We ran DFT-HSE06 on GeSi7 (R3m) and found that its calculated widest DOS gap near the Fermi level E$_{F}$ is 1.118 eV and its calculated E$_{gap}$ (HOMO-LUMO) is 1.118 eV.
When Ti$_{2}$VS$_{3}$ (titanium vanadium sulfide) (P6$_{3}$22) is calculated with PET-OMat-S (machine-learned potential), the volume per atom is 14.4 Å^3/atom.
We ran EAM (force field) on Ti11PbAu4 (I41/amd) (far pair) and found that its pair association energy (negative favors association) is 0.099 eV.
We ran WC on AlHf$_{4}$C$_{2}$Sb (P$\bar{6}$m2) and found that its electronic DOS in a window of about ±0.4 eV centered on the Fermi energy is 0.377 states/eV per atom.
We ran DFT-r2SCAN on TiVO$_{4}$ (titanium vanadium oxide) (Pmc2$_{1}$) and found that its highest spin magnetic moment among all atomic sites is 0.799 μ_B.
We ran TM on FrNbF$_{6}$ (francium niobium fluoride) (R$\bar{3}$) (remark: doubtful) and found that its effective mass of electrons is 6.53 m0.
When VSn$_{2}$O$_{6}$ (vanadium tin oxide) (C2/m) is calculated with DFT-PBEsol, the polycrystalline P-wave velocity is 5.977 km/s, the transverse elastic wave velocity in the polycrystal is 3.090 km/s and the Debye temperature Θ$_{D}$ from the average sound velocity is 452.3 K.
When Sn$_{\mathrm{In}}$ in InAl$_{5}$Sb$_{6}$ (indium aluminum antimonide) (P3m1) (1 in every 4 substituted) is calculated with DFT-HSE06, the calculated widest DOS gap near the Fermi level E$_{F}$ is 0.830 eV and the calculated E$_{gap}$ (HOMO-LUMO) is 0.000 eV.
When the (110) surface of MoMn2Ga (P4/mmm) (6.3 Å film) is calculated with PBEsol+DMFT, the largest long-lived d-shell local moment in the paramagnetic state is 3.312 μ_B and the largest instantaneous d-shell moment m$_{inst}$ is 3.540 μ_B.
When P substituting for C (site 1 of 4) in Si7C4Ge3 (P1) (1 in 8) is calculated with DFT-r2SCAN, the electronic DOS in a window of about ±0.4 eV centered on the Fermi energy is 0.170 states/eV per atom.
When TaVSi2AsP (P4mm) is calculated with PBEsol+DMFT, the largest long-lived d-shell local moment in the paramagnetic state is 0.094 μ_B, the largest instantaneous d-shell moment m$_{inst}$ is 1.790 μ_B and the quasiparticle mass renormalization is 1.093.
When the Y-Sc compound Y$_{4}$Sc$_{3}$ (I4/mmm) is calculated with DFT-HSE06 (remark: doubtful: it includes the strain energy of another functional's geometry), the ΔH$_{f}$ is 0.12 eV/atom.
When the (111) surface plane of La$_{6}$CSb$_{2}$ (Fm$\bar{3}$m) (thickness t = 5.8 Å) is calculated with DFT-PBEsol, the workfunction is 2.83 eV.
We ran PBEsol+D3(BJ) on H$_{3}$InNF$_{3}$ (Aem2) and found that its volume per atom is 10.3 Å^3/atom.
We ran MACE-MPA-0 (machine-learned potential) on Ni3PtPd8Tl4 (I4/mmm) and found that its ΔH$_{f}$ is -0.07 eV/atom.
When the (11$\bar{2}$0) surface plane of SnNb$_{4}$C$_{2}$S (P$\bar{6}$m2) (thickness t = 6.5 Å) is calculated with r2SCAN+SOC, the workfunction is 3.89 eV.
When Se substituting for Si in BaSi2 (P4332) (1 in 32) is calculated with PET-OMat-S (machine-learned potential), the substitution energy is -0.86 eV.
When a neutral C interstitial in SiO2 (P1) (24-atom cell) is calculated with DSH (remark: doubtful), the calculated widest DOS gap near the Fermi level E$_{F}$ is 7.158 eV. As measured, undoped SiO2 (phase not stated) has a band gap of 9.0 eV (indirect).
We ran DFT-PBEsol on Cd substituting for Pd (9-fold site) in Pd3Te2 (Cmcm) (8.33% Cd) and found that its electronic DOS in a window of about ±0.4 eV centered on the Fermi energy is 0.475 states/eV per atom.
We ran OFR2 on strontium yttrate (Fd$\bar{3}$m) and found that its effective mass of electrons is 0.45 m0.
We ran r2SCAN+rVV10 on Ag$_{\mathrm{Au}}$ in Au-Cu compound Au$_{2}$Cu$_{3}$ (P4/m) (1 in every 12 substituted) (remark: doubtful: it includes the strain energy of another functional's geometry) and found that its substitution energy is 0.32 eV.
We ran DFT-PBEsol on Ba$_{3}$Ni$_{2}$O$_{6}$ (barium nickel oxide) (I4/mmm) and found that its ΔH$_{f}$ is -1.87 eV/atom.
When Ca2MgPAs (Cmc21) is calculated with DFT-PBEsol, the volume per atom is 23.9 Å^3/atom.
When I substituting for S (site 3 of 5) in a sheet of Mo3S5Te (1 in 15) is calculated with DFT (LDA) (remark: doubtful), the workfunction is 4.10 eV.